Crystal  Space group  System  Theory  Result
monoclinic Cu2GeS3  Cc  +2.25% shear strain between [001] and [010]  hybrid DFT (HSE06)  nearest-neighbor distance averaged over all atoms 2.244 angstrom; shortest bond length from Ge to its first coordination sphere 2.185 angstrom; maximum first-shell Ge–neighbour separation r_max 2.330 angstrom
Sn3Cu2Au  P6_3/mmc  -  DFT (PBEsol)  mean density of states in a window of roughly ±0.4 eV centred on E_F 0.328 states/eV per atom